YPt2Cu [I4/mmm], (100) surface, 6.1 Å film | MACE-MPA-0 (machine-learned potential) | surface energy σ: 1.34 J/m2
Pt5Al [C2/m] | r2SCAN+SOC (remark: doubtful: it includes the strain energy of another functional's geometry) | ΔHf: -0.43 eV per atom